CuNi₂(PO₄)₂ (space group P2₁/c, monoclinic), (0 1 0) facet, O (out of PO₂) termination above PO (out of PO₂), Ni, O, O, Cu, O, O, Ni and PO₂, from the bulk band edges by HSE06 → VBM depth below vacuum 10.8 eV
SiO2 (space group P3221), H migration by the interstitial mechanism, α-quartz, charge -1 by r2SCAN → migration barrier height along [0 0 1] 0.29 eV, upper limit of the migration energy for three-dimensional diffusion 0.34 eV